According to optB88-vdW//rev-vdW-DF2, cyclic C(C)CCHCHCH adsorbed on the Ir(111) surface (remark: the same calculation in rev-vdW-DF2 missed its lab check) has a ΔE_form (ref. CH4(g) and H2(g)) of 6.71 eV. According to PBEsol ΔSCF on r2SCAN+rVV10 geometries, a surface Hf atom (bonded to 6 O, and to O of the adsorbate; 1.6 Å below the adsorbate-free surface's top heavy atom; one of 2 alike) beside the adsorbed product of the step O-H* + Si(nPr)(OMe)3 → O-Si(nPr)(OMe)2* + MeOH on hydroxylated m-HfO2(-111) with terminal and bridging OH coverages of 2.3 and 2.3 nm⁻² (areal coverage of 0.76 per square nanometer) (remark: its lab check passed, but had no case like this; the product may have lower forms; less sure for a transition metal in a compound) has a hafnium 4f7/2 core-electron binding energy shift (ΔCEBE) from the same level in the substrate of 0.13 eV. According to PBE0-D3(BJ)//ωB97X-D3(BJ), the gas-phase ion-pair formation e⁻ + SiCl2(NMe2)2 → SiCl(NMe2)2⁺ + Cl⁻ + e⁻ (remark: not checked against measurements) has an Eth (thermochemical, 0 K) of 7.16 eV. At the DD-RSH-CAM level, a B substitutional on Se (B_Se) in 2H-MoSe2 shows a highest thermodynamically stable charge state of 0.00 e and a minimum stable charge q_min of -1 e. According to rev-vdW-DF2//r2SCAN+rVV10, the removal of one surface atom as CuBr(g) on Br adsorbed on clean Cu(111), coverage 13.7 nm⁻² (in-plane supercell area: 0.66 nm2) (remark: not checked against measurements; a rebuilt layer, which a real surface needn't reach; an upper bound) has a ΔE_removal at the most favorable site found, with any ligands drawn from the surface of 2.77 eV. At the harmonic transition-state theory on optB88-vdW//rev-vdW-DF2 level, SiH3OCH3(a) → CH3O(a) + SiH3(a) at the Si-terminated TaSi2(10-12) surface (remark: the same calculation in rev-vdW-DF2 missed its lab check on barriers) shows a base-10 logarithm of the forward reaction rate constant in s⁻¹ at 200 °C of 9.6, a base-10 logarithm of the forward reaction rate constant in s⁻¹ at 300 °C of 10.1, a base-10 logarithm of the forward reaction rate constant in s⁻¹ at 400 °C of 10.4, a log10 of the site-normalized backward rate constant in s⁻¹ at unit coverages, 300 °C of 6.8 and a log10 of the fraction of gas-phase collisions with the surface that lead to reaction at 300 °C of 0.0. At the PBEsol on r2SCAN geometries level, a Mo substitutional on Ti (Mo_Ti) in orthorhombic TiSi2 [Fddd] (remark: not checked against measurements) shows a dissolution energy of Mo with elemental bulk Mo and Ti as reference states of 0.13 eV. At the rev-vdW-DF2//r2SCAN+rVV10 level, the reaction SiH4(g) + Cl* → H* + SiH3Cl(g) (exchange with a surface group; the two bonds swap partners) at a surface Si atom on Cl-covered Si0.5Ge0.5(001)-2×1, strained to the lattice of Si (−2.0%) (2.36 nm² cell) (remark: not checked against measurements; one random arrangement of the alloy) shows an E_ads before reaction (negative = bound) of -0.13 eV, an E(separated products) − E(separated reactants) of 0.01 eV, a ΔE_rxn from the separated reactants to the adsorbed products, prior to desorption of -0.03 eV and a desorption energy of the volatile product of 0.03 eV. According to LAK on r2SCAN geometries, an O atom (bonded to 3 In and 1 Ga; 2.92 Å from the defect) at an O vacancy (charge 0; the missing O was bonded to 3 In and 1 Ga; nearest metals Ga at 1.5 Å, In at 1.8 Å, In at 2.4 Å, In at 3.3 Å and Ga at 3.3 Å) in amorphous oxide of In and Ga in the atomic ratio 3:1 (remark: such values missed their lab check; a learned potential made the glass) has a ¹⁷O C_Q of 3.08 MHz. According to r2SCAN-D4//ωB97X-D3(BJ), gas-phase negative ion formation via e⁻ + WBr3 → WBr2⁻ + Br (remark: not checked against measurements; a ground state's spin is unsure) has an Eth (thermochemical, 0 K) of 1.89 eV. At the r²SCAN level, an O atom (bonded to 2 Ga and 1 Zn; 2.37 Å from the defect) at an O vacancy holding two H (charge +2; as one H on metal and a hydroxyl; the missing O was bonded to 1 In and 2 Ga; nearest metals Ga at 1.7 Å, In at 2.2 Å, Ga at 2.5 Å, Zn at 3.0 Å and Ga at 3.5 Å) in amorphous InGaZnO4 with a low mass density of 5.53 g cm⁻³ (remark: not checked against measurements; a learned potential made the glass; without the cell's charged background, about 0.2 eV higher per unit of positive charge; with the core hole its sign may differ) shows an initial-state O 1s binding energy relative to the average for oxygen in the defect-free film of 0.39 eV and a change in the atom's initial-state O 1s binding energy on introducing the defect of 0.21 eV. At the PBE0-D3(BJ)/SMD//B3LYP-D4 level, the cleavage of the Si–C bond in Si(OH)3-CH2SiH3 (model cluster for SiC or SiCO) by aqueous F⁻ (explicit solvation by 3 further H2O, 1 mol dm⁻³ etchant, by an associative mechanism) (remark: this method missed its lab check) shows a Gibbs free energy barrier at 25 °C (largest rise from the reactants or any preceding minimum) of 135.0 kJ/mol and a log10 of the Eyring rate constant per bond (s⁻¹) at 25 °C and 1 M etchant of -10.9. According to r2SCAN+rVV10, a wurtzite-type AlN(0001) layer contacted on both sides by grounded IrAl(110) electrodes (8 cation planes thick, CsCl-type IrAl strained to fit the film, abrupt single-domain model, polarized from bottom to top, with one N moved from the film's outermost layer into the electrode at the bottom interface, one per 83 Å², neutral cell, planes counted from the interface that the polarization points away from) (remark: not checked against measurements; the electrode is strained by up to 5.8%; an electrode reconstructed) has a Fermi-level-referenced band shift from the defect at cation plane 7 of -0.01 eV and a Fermi-level-referenced band shift from the defect at cation plane 8 of 0.01 eV. At the transition-state theory on CCSD(T)//PBE0-D3(BJ) level, the gas-phase reaction TaO(OiPr)3 → Ta(O)H(OiPr)2 + Me2CO (remark: not checked against measurements; the saddle lies below the separated products) shows a log10 of the first-order rate coefficient at the high-pressure limit, in s⁻¹, at 200 °C of -7.3, a log10 of the first-order rate coefficient at the high-pressure limit, in s⁻¹, at 300 °C of -3.5 and a log10 of the first-order rate coefficient at the high-pressure limit, in s⁻¹, at 400 °C of -0.8. According to PW6B95-D3(BJ)//ωB97X-D3(BJ), the reactant complex of the gas-phase abstraction Al(CH3CH(CH3)O)(CH3)2 + OH → Al(CH3CH(CH3)O)(CH2)(CH3) + H2O (spin-1/2 state) (remark: not checked against measurements) has a H_rel (298 K, separated reactants as zero) of -218.3 kJ/mol. At the HSE06 on r2SCAN geometries level, a Ga atom (neighbours O at 1.81, 1.82 and 1.87 Å; nearest metal Ga at 3.12 Å; 1.87 Å from the defect) at an O vacancy (charge +1; the missing O was bonded to 1 In and 2 Ga; nearest metals Ga at 1.8 Å, Ga at 1.9 Å, In at 2.3 Å, In at 3.5 Å and Ga at 3.6 Å) in amorphous oxide of In and Ga in the atomic ratio 1:1 (remark: not checked against measurements; a learned potential made the glass; this method's Ga and In couplings were 30 to 70% too small in two measured radicals; the isotropic part lacks core polarization; this form is never the stable one in HSE06) shows an isotropic hyperfine parameter for ⁶⁹Ga of 508 MHz, a ⁶⁹Ga principal hyperfine coupling (smallest in magnitude) of 467 MHz, an intermediate-magnitude principal value of the ⁶⁹Ga hyperfine tensor of 473 MHz and a largest-magnitude ⁶⁹Ga A-tensor principal component of 584 MHz. At the transition-state theory on optB88-vdW//r2SCAN+rVV10 level, the reaction O-H* + Ru(tmm)(CO)3 → O-Ru(CO)3(tmm·H)* (Ru(tmm)(CO)3 = tricarbonyl(trimethylenemethane)ruthenium) at a full inhibitor layer of acetic acid (bound by AcOH + OH* → C2H3O2* + H2O; 4.5 per nm²), less one molecule per cell, on hydroxylated m-ZrO2(-111) with 4.5 bridging OH/nm² (10 Pa gas pressure, 1.33 nm² cell) (remark: not checked against measurements; the product can fall back, so it assumes a further step that takes 1 s; with estimated vibrations) shows a log10 of the site-normalized net reaction rate in s⁻¹ at 150 °C, with competing channels neglected of -13.4, a log10 of the site-normalized net reaction rate in s⁻¹ at 250 °C, with competing channels neglected of -13.4 and a log10 of the site-normalized net reaction rate in s⁻¹ at 350 °C, with competing channels neglected of -13.4. At the harmonic transition-state theory on RPBE//rev-vdW-DF2 level, the dissociation of adsorbed CH3N(C)CH2CNCH3 into adsorbed CH3N(C)CH2CNCH2 and H on Ni(111) shows a base-10 logarithm of the forward reaction rate constant in s⁻¹ at 200 °C of 0.1, a base-10 logarithm of the forward reaction rate constant in s⁻¹ at 300 °C of 2.3, a base-10 logarithm of the forward reaction rate constant in s⁻¹ at 400 °C of 3.9 and a log10 of the site-normalized backward rate constant in s⁻¹ at unit coverages, 300 °C of 7.0. According to HISS, a Si dangling bond (backed by three Si, a centre of the Pb family) with added H near the interface of interface model 3 of SiO2 on Si(001) (0.9 Å on the silicon side of interface no. 1) (remark: one site in one model; a lower structure may be missing; the same calculation in HSE06 missed its lab check) has a dissociation energy for release of a free H atom, defect charge q = 0 in both initial and final states of 3.50 eV, a BE relative to gas-phase atomic H (EF − EV = 0 in Si, positive = favorable binding) of 3.43 eV, a hydrogen binding energy referenced to the free atom for a Fermi level in the middle of the silicon band gap (positive when bound) of 3.50 eV and a binding energy referenced to a single H atom in vacuum (n-type limit with EF at the Si CBM, positive for exothermic binding) of 3.29 eV. At the HSE06 on r2SCAN geometries level, a Ga atom (bonded to 4 O at 1.81 to 1.89 Å) (the higher in coupling of 2 such) in amorphous oxide of In and Ga in the atomic ratio 1:5 (pristine structure from quench run 2) (remark: such values missed their lab check; a learned potential made the glass) shows a ⁷¹Ga QCC (C_Q) of 19.2 MHz. At the HSE06 on r2SCAN geometries level, an O atom (bonded to 2 Ga and 1 Zn; 3.10 Å from the defect) at interstitial H (charge -1; as H on metal; nearest metals Zn at 1.7 Å, In at 2.0 Å, Zn at 2.4 Å, Ga at 3.2 Å and In at 3.2 Å) in amorphous multicomponent oxide with In, Ga and Zn cations in a mole ratio of 4:2:3 (remark: such values missed their lab check; a learned potential made the glass; usually not the lowest form at this charge; the sign means little, as η is near 1) shows a ¹⁷O C_Q of 5.03 MHz. At the optB88-vdW//r2SCAN+rVV10 level, the reaction AlMe3 → C3H8Al* + H* (by C-H scission; AlMe3 = trimethylaluminium) at a full inhibitor layer of (dimethylamino)trimethylsilane (bound by SiMe3(NMe2) → SiC5H14N* + ½ H2; 1.9 per nm²) on bare (0001) face of ruthenium (1.57 nm² periodic slab model) (remark: not checked against measurements; from a constrained structure, not a true saddle; the inhibitors move aside, over an unknown barrier; the top may be a constrained point on the way into the layer) shows an energy of the transition state with respect to the separated reactants of -0.28 eV and a ΔETS, inhibited minus uninhibited surface, each at its best site of 0.82 eV. According to optB88-vdW//rev-vdW-DF2, NH3(ads) → NH2(ads) + H(ads) on Rh(111) at a N precoverage of 6.0 nm⁻² (periodic surface cell of 1.01 square nanometres) (remark: not checked against measurements; the layer rearranges into a lower form than its reference; the layer has a lower arrangement that the search missed) has a reaction energy for separately adsorbed reactants and products of 0.81 eV. At the harmonic free energies on rev-vdW-DF2 level, an adlayer of NO on Si-terminated HfSi(210) (axes b < c < a) (1.07 nm² cell) (remark: not checked against measurements; rough, and ignores reactions; a lower bound, as no denser layer was counted) shows a thermodynamic equilibrium coverage (T = 200 °C, p = 10 Pa NO) of 10.3 per nm² and a thermodynamic equilibrium coverage (T = 300 °C, p = 10 Pa NO) of 9.4 per nm².